Simulation summary

At the PET-OMat-S+D3(BJ) (machine-learned potential) level, InGaSe3 [R3m, No. 160] shows an elastic constant C44 of 9.78 GPa and a Poisson's ratio (Hill average) of 0.297.